First-principles data

Crystal  Space group  System  Method  Remark  ¹³⁹La Fermi contact hyperfine coupling [MHz]  Lanthanum-139 axial hyperfine parameter b (with A∥ = a + 2b) [MHz]
hexagonal La2O3  -  Ge–N defect pair (GeLa–NO), charge +1, spin 1/2, on the O site with 4 La at a mean 2.39 Å, about C1 symmetry, nucleus: La with 6 O at 2.36 to 2.69 Å and 1 N at 2.73 Å, 2.73 Å from the atom with the most spin  DFT-HSE06  this charge is never the stable one; the isotropic part lacks core polarization  40.2  15.4
ordered Hf0.5Zr0.5O2  Pc  La–W defect pair (LaZr–WHf), polar orthorhombic phase, Hf and Zr in alternate (001) planes, charge -1, spin 1, about C1 symmetry, nucleus: La with 8 O at 2.24 to 2.90 Å, part of the defect, 3.76 Å from the atom with the most spin  DFT-HSE06  hardly checked against measurements for such a metal; the isotropic part lacks core polarization  -0.51  -0.59
monoclinic ZrO2  -  C–La defect pair (CO–LaZr), charge 0, spin 1/2, on the O site with 4 Zr at a mean 2.21 Å, about C1 symmetry, nucleus: La with 6 O at 2.25 to 2.46 Å and 1 C at 2.57 Å, part of the defect, 2.57 Å from the atom with the most spin  PBEsol on HSE06 geometries  the isotropic part lacks core polarization  0.27  17.6